Calculated properties

* monolayer MoS2, after replacing 2.9 S per nm² by O, reaction S(surface) + H2O(g) → O(surface) + H2S(g), 1.40 nm² cell: RPBE//r²SCAN+rVV10 (remark: not checked against measurements) mean reaction energy between zero coverage and this coverage 0.95 eV, ΔE_r averaged over the coverage interval starting at 0.7 nm⁻² and ending at this coverage 0.97 eV
* initially bare cubic TaN(100), after adsorbing 7.8 Cl per nm², reaction HCl(g) → Cl(surface) + 1/2 H2(g), 0.77 nm² cell: r²SCAN+rVV10 (remark: not checked against measurements; r2SCAN+rVV10's magnetism here may be an artefact; the starting surface has a lower form) mean reaction energy between zero coverage and this coverage -1.85 eV
* Br/Si(100), coverage 13.5 Br nm⁻², adsorbed on the clean p(2×2) buckled-dimer reconstruction, reaction HBr(g) → Br(surface) + 1/2 H2(g), surface area of 1.18 nm² per cell: HSE06//r²SCAN+rVV10 (remark: r2SCAN+rVV10 missed its lab check on metals; a rebuilt layer, which a real surface needn't reach) mean reaction energy between zero coverage and this coverage -0.96 eV
* initially unpassivated nickel (111) surface with sulfur adsorbed to an areal density of 1.6 atoms/nm², reaction S(g) → S(surface), surface area of 0.62 nm² per cell: r²SCAN+rVV10 (remark: this method missed its lab check; its electronic state is in doubt) mean reaction energy between zero coverage and this coverage -5.27 eV
* α-quartz SiO2(0001), geminal silanol coverage 9.7 nm⁻², after Cl replacement of 0.7 nm⁻² OH, reaction OH(surface) + HCl(g) → Cl(surface) + H2O(g), surface area of 1.44 nm² per cell: rev-vdW-DF2//r²SCAN+rVV10 (remark: not checked against measurements) mean reaction energy between zero coverage and this coverage 0.48 eV
* initially unpassivated tungsten (110) surface with fluorine adsorbed to an areal density of 28.3 atoms/nm², reaction 1/2 F2(g) → F(surface), surface area of 0.85 nm² per cell: RPBE//r²SCAN+rVV10 (remark: r2SCAN+rVV10 missed its lab check; a rebuilt layer, which a real surface needn't reach) mean reaction energy between zero coverage and this coverage -3.20 eV, ΔE_r averaged over the coverage interval starting at 21.2 nm⁻² and ending at this coverage -2.96 eV
* initially clean m-ZrO2(-111) with substitutional S_O at an areal density of 6.8 nm⁻², reaction O(surface) + H2S(g) → S(surface) + H2O(g), surface area of 1.33 nm² per cell: rev-vdW-DF2//r²SCAN+rVV10 (remark: not checked against measurements) mean reaction energy between zero coverage and this coverage 0.28 eV, ΔE_r averaged over the coverage interval starting at 5.3 nm⁻² and ending at this coverage 0.69 eV
* F/Ge(100), coverage 12.5 F nm⁻², adsorbed on the clean p(2×2) buckled-dimer reconstruction, reaction 1/2 F2(g) → F(surface), surface area of 1.28 nm² per cell: HSE06//r²SCAN+rVV10 (remark: r2SCAN+rVV10 missed its lab check on metals; a rebuilt layer, which a real surface needn't reach) mean reaction energy between zero coverage and this coverage -3.43 eV, ΔE_r averaged over the coverage interval starting at 9.4 nm⁻² and ending at this coverage -3.20 eV
* initially unpassivated copper (100) surface with oxygen adsorbed to an areal density of 3.9 atoms/nm², reaction 1/2 O2(g) → O(surface), surface area of 1.01 nm² per cell: r²SCAN+rVV10 (remark: this method missed its lab check) mean reaction energy between zero coverage and this coverage -2.33 eV, ΔE_r averaged over the coverage interval starting at 1.0 nm⁻² and ending at this coverage -2.33 eV
* initially clean bixbyite In2O3(111) with 5.1 O atoms per nm² each replaced by 2 F, reaction O(surface) + F2(g) → 2 F(surface) + 1/2 O2(g), surface area of 1.78 nm² per cell: HSE06//r²SCAN+rVV10 (remark: not checked against measurements; a rebuilt layer, which a real surface needn't reach) mean reaction energy between zero coverage and this coverage -4.62 eV
* RuAl(110) + 23.9 F/nm² (adsorbed on the bare surface), reaction F(g) → F(surface), surface area of 1.00 nm² per cell: rev-vdW-DF2//r²SCAN+rVV10 (remark: r2SCAN+rVV10 missed its lab check; a rebuilt layer, which a real surface needn't reach; r2SCAN+rVV10's magnetism here may be an artefact) mean reaction energy between zero coverage and this coverage -5.17 eV
* initially unpassivated platinum (111) surface with chlorine adsorbed to an areal density of 1.2 atoms/nm², reaction HCl(g) → Cl(surface) + 1/2 H2(g), surface area of 0.80 nm² per cell: RPBE//r²SCAN+rVV10 (remark: r2SCAN+rVV10 missed its lab check; r2SCAN+rVV10's magnetism here may be an artefact) mean reaction energy between zero coverage and this coverage 0.02 eV
* formerly bare AlN(10-10) after exchanging 3.2 N per nm² for F at 3 F per N, reaction N(surface) + 3/2 F2(g) → 3 F(surface) + 1/2 N2(g), surface area of 0.93 nm² per cell: rev-vdW-DF2//r²SCAN+rVV10 (remark: not checked against measurements) mean reaction energy between zero coverage and this coverage -12.99 eV
* initially bare amorphous HfO2, after adsorbing 10.0 HF per nm², reaction HF(g) → HF(surface, split or whole), 1.20 nm² cell: r²SCAN+rVV10 (remark: not checked against measurements; a rebuilt layer, which a real surface needn't reach; one patch of a glass that a learned potential made) mean reaction energy between zero coverage and this coverage -1.58 eV, ΔE_r averaged over the coverage interval starting at 7.5 nm⁻² and ending at this coverage -1.20 eV
* initially unpassivated iridium (111) surface with fluorine adsorbed to an areal density of 15.7 atoms/nm², reaction 1/2 F2(g) → F(surface), surface area of 0.76 nm² per cell: rev-vdW-DF2//r²SCAN+rVV10 (remark: r2SCAN+rVV10 missed its lab check) mean reaction energy between zero coverage and this coverage -2.40 eV, ΔE_r averaged over the coverage interval starting at 11.8 nm⁻² and ending at this coverage -2.41 eV
* GaAs(110) + 11.8 Cl/nm² (adsorbed on the bare surface), reaction Cl(g) → Cl(surface), surface area of 1.35 nm² per cell: RPBE//r²SCAN+rVV10 (remark: r2SCAN+rVV10 missed its lab check on metals; a rebuilt layer, which a real surface needn't reach) mean reaction energy between zero coverage and this coverage -2.54 eV